Simulation summary

r²SCAN+rVV10 with HSE06 band edges run on Cd4BeSe5 (cadmium beryllium selenide) (space group I-4), Se-on-Cd antisite (SeCd), growth conditions most conducive to defect formation (remark: further charges may be stable) finished: ΔHf (EF = E_VBM + Eg/2) = 1.39 eV
r²SCAN run on YMg5Rh6 intermetallic (space group Cmmm), (010) surface, outermost layer Mg2Rh2, subsurface Mg2Rh2 finished: electron work function = 4.3 eV
r²SCAN run on Ba4Nb14O23 (barium niobium oxide) (space group Cmmm), neutral Ba vacancy (VBa), Ba-rich limit finished: energy of formation with atoms fixed at their unrelaxed positions = 4.98 eV, variation of the total magnetic moment = 0.0 Bohr magnetons
r²SCAN run on ErB2C2 (space group P4/mbm), (101) surface, ending in half a plane of Er over BC finished: E_surf = 2.0 J m⁻²
r²SCAN run on Ca10Al6Ge9 (calcium aluminum germanide) (space group R-3m), (01-12) surface, outermost layer Al, subsurface Ge, from the bulk band edges finished: ionization energy = 3.4 eV
r²SCAN run on SrGa2S4 (space group Fddd), (011) surface, ending in S over 3 S, from the bulk band edges finished: ionization energy = 6.8 eV
r²SCAN with HSE06 band edges run on ZnSn2O5 (zinc tin oxide) (space group Cmcm), Sn vacancy (VSn), growth conditions most conducive to defect formation (remark: further charges may be stable) finished: energy of formation for net charge -4 with the electron chemical potential at the VBM = 14.42 eV
HSE run on B2AsP (100) surface (space group P-4m2), outermost layer BAs, subsurface BP, from the bulk band edges finished: E_vac − E_CBM = 3.8 eV
r²SCAN run on Ti3Ga2O (space group P4132) finished: nearest-neighbour Ti–O distance = 2.13 Å, dNN(Ga–Ga) = 2.53 Å
PBE0 run on HfO2 (space group Pca21), Al on Hf's site next to Zr on Hf's site (remark: the host may rearrange around Al_Hf–Zr_Hf(+2)) finished: (+1/+2) double donor level above the valence band = 0.74 eV
RPA+ on HSE06's orbitals run on GaSb, H migration by the interstitial mechanism, zinc-blende, charge +1 finished: three-dimensional diffusion barrier = 0.53 eV
r²SCAN run on Ba2UO2(PO4)2 (space group C2/m), (100) surface, ending in O over Ba finished: vertical relaxation of surface oxygen (negative towards the centre of the slab) = -0.14 Å